DFT results

Formula & Symmetry & Functional & Remark & Mixing enthalpy with respect to I4/mmm Mg$_{2}$LaPt$_{2}$ and I4/mmm Ca$_{2}$LaPt$_{2}$ [meV/atom] \\
\hline
Ca$_{3}$MgLa$_{2}$Pt$_{4}$ & #21 & revTPSS & doubtful: it includes the strain energy of another functional's geometry & 5.850 \\
CaMg$_{3}$La$_{2}$Pt$_{4}$ & #21 & revTPSS & doubtful: it includes the strain energy of another functional's geometry & 9.443 \\